amorphous Al2O3 with 7.2 OH per nm², surface Al atom (bonded to 5 O, and to F of the adsorbate; 1.8 Å below the adsorbate-free surface's top heavy atom) beside intact adsorbed SF4, coverage 0.90 per nm² by r²SCAN on r²SCAN+rVV10 geometries (remark: one small patch, and a learned potential made the glass; the surface is metastable, as it has a lower form; partly dissociated, with a bond stretched by over 18%; at best metastable, as a reacted form is lower) → net Bader charge of the aluminum atom in the ground state 2.53 e, Bader charge of Al with the core hole (hole charge included) 2.98 e